According to HSE06, Nb5Si4 [P63/mcm] has a density of states within about 0.4 eV of the Fermi level of 0.412 states/eV per atom. At the SOGGA level, a neutral Co vacancy (site 2 of 2) in intermetallic NbCo3Ni3Al [Amm2, orthorhombic] (32-atom cell) shows a density of states within about 0.4 eV of the Fermi level of 1.048 states/eV per atom, a spin polarisation near the Fermi level of -33.42 %, a net spin moment of the cell of 8.987 μB and a largest spin moment on one atom of 0.883 μB. According to HSE06, the lanthanum nickel silver silicide La2Ni3AgSi4 [P-4m2, tetragonal] has a density of states within about 0.4 eV of the Fermi level of 0.377 states/eV per atom. At the optB86b-vdW level, CrAu12Ag3 [P4/mmm] shows a density of states within about 0.4 eV of the Fermi level of 0.365 states/eV per atom, a spin polarisation near the Fermi level of 8.73 % and a largest spin moment on one atom of 3.661 μB. At the HSE03 level, Sb on the Ta site (next to 3 Se and 3 Te) in TaWSe3Te [P3m1, trigonal] (1 in 8) (remark: doubtful: the cells may differ in a second way, such as a distortion that only some of them made, so their differences needn't come from the stated change) shows a density of states within about 0.4 eV of the Fermi level of 0.269 states/eV per atom. At the HSE06 level, PtNi4 [I4/m] (remark: doubtful: the cells may be in different spin or electronic states, so their differences needn't come from the stated change) shows a density of states within about 0.4 eV of the Fermi level of 0.387 states/eV per atom, a spin polarisation near the Fermi level of -49.41 % and a largest spin moment on one atom of 0.988 μB. According to HSE06, intermetallic Ba2Au4ZnGa3 [C222, orthorhombic] has a density of states within about 0.4 eV of the Fermi level of 0.453 states/eV per atom. At the r²SCAN level, LaIrZn [Pnma] shows a density of states within about 0.4 eV of the Fermi level of 0.490 states/eV per atom. At the r²SCAN level, Zr5Pb3S [P63/mcm] shows a density of states within about 0.4 eV of the Fermi level of 0.510 states/eV per atom. According to LDA, a neutral Pd antisite on the Bi site in intermetallic Pd6CuBi [P4/mmm, tetragonal] (32-atom cell) has a density of states within about 0.4 eV of the Fermi level of 1.003 states/eV per atom. At the r2SCAN+SOC level, intermetallic Ba5Sr2Ca5 [C2/m, monoclinic] shows a density of states within about 0.4 eV of the Fermi level of 1.398 states/eV per atom. According to r²SCAN, Ca on the Y site (site 2 of 2) in yttrium platinum arsenide YPtAs [P63/mmc, hexagonal] (6.25% Ca) has a density of states within about 0.4 eV of the Fermi level of 0.236 states/eV per atom. At the r2SCAN+rVV10 level, As on the S site in PdS (palladium monosulfide) [P-3m1, trigonal] (under +2% of biaxial strain in the (0001) plane, 1 in 18) shows a density of states within about 0.4 eV of the Fermi level of 0.551 states/eV per atom. At the EV93 level, P substituting for O (next to 1 Ir and 1 W) in IrWO5 [Pm] (1 in 20) shows a density of states within about 0.4 eV of the Fermi level of 0.297 states/eV per atom. At the TM level, S on the C site in yttrium tin carbide Y3SnC [R-3m, rhombohedral] (1 in 7) shows a density of states within about 0.4 eV of the Fermi level of 0.490 states/eV per atom. At the r²SCAN level, a neutral Ga antisite on the Ge site in lanthanum gallium germanide La3Ga3Ge [Imm2, orthorhombic] (35-atom cell) shows a density of states within about 0.4 eV of the Fermi level of 0.672 states/eV per atom.